## rhombohedral Sc2O3 (R-3c), Ca(Sc)
r2SCAN, against HSE06's band edges results
defect-related photoluminescence (PL) peak energy: 3.82 eV
classical carrier capture barrier ΔE_b: 3.11 eV

## monoclinic Ca2PdIn3 (Cm)
r²SCAN results
crystallographic density D_x: 5.85 g/cc
energy above the lowest-energy combination of other phases: 31 meV/atom
cohesion energy: 3.23 eV per atom
DOS at E_F: 0.34 per eV per atom

## tetragonal Tl2ZnSnS4 (I-42m)
r²SCAN results
electronic dielectric permittivity ε_el (r2SCAN meta-GGA): 7.04

## tetragonal KInTe2 (I4/mcm), (100) surface plane, atoms: as cut
r2SCAN+rVV10 results
ionization energy (IE) calculated with a semilocal XC functional: 5.47 eV
electron affinity at the semilocal level: 4.17 eV

## orthorhombic Sr2PbO4 (Pbam)
r²SCAN results
single-particle level of the hole polaron measured from the VBM: 1.42 eV
hole self-trapping energy: 0.41 eV

## CuZn2GaS4 (I-42m)
HSE06 results
E_f: -0.9 eV per atom

## beta-FeSi2
r2SCAN+rVV10 results
shear modulus: 149 GPa
Young's modulus: 358 GPa
lab value: Young's modulus 205 GPa

## hexagonal YPt2Sn (P63/mmc), (10-11) surface plane
r2SCAN+rVV10 results
surface energy σ: 1.7 J m-2